{"formula": "NH2 adsorbed on Mo(321) precovered with 3.0 (CH3)3CN per nm²", "case": "1.67 nm² cell", "xc": "rev-vdW-DF2", "remark": "the layer has a lower arrangement that the search missed; the search may have missed a lower arrangement of the layer", "net QTAIM charge on the adsorbate [e]": -0.51, "ΔΦ (after minus before adsorption) [eV]": -0.12, "highest adsorbate normal-mode frequency (harmonic approximation) [cm⁻¹]": 3430}
{"formula": "Si2Cl6 adsorbed on I-precovered (5.2 nm⁻²) Si-terminated Mo3Si(110)", "case": "1.35 nm² cell", "xc": "rev-vdW-DF2", "net QTAIM charge on the adsorbate [e]": -0.06, "ΔΦ (after minus before adsorption) [eV]": -0.07, "highest adsorbate normal-mode frequency (harmonic approximation) [cm⁻¹]": 592}
{"formula": "Al(C2H5)3/CoAl(110) adsorption system (Al/Co-terminated, 2.2 CH2CHCH2/nm² preadsorbed)", "case": "0.91 nm² cell", "xc": "rev-vdW-DF2", "remark": "an adsorbed state may be short-lived", "net QTAIM charge on the adsorbate [e]": -0.13, "ΔΦ (after minus before adsorption) [eV]": 0.38, "highest adsorbate normal-mode frequency (harmonic approximation) [cm⁻¹]": 2996}
{"formula": "SiCl2 adsorbate on the CoSi(100) slab with mixed Co–Si termination and a pre-existing O adlayer of 10.2 atoms/nm²", "case": "1.17 nm² cell", "xc": "rev-vdW-DF2", "remark": "the surface itself rearranges; the layer rearranges into a lower form than its reference; may include a further rebuilding of the surface", "net QTAIM charge on the adsorbate [e]": -0.07, "ΔΦ (after minus before adsorption) [eV]": -0.13}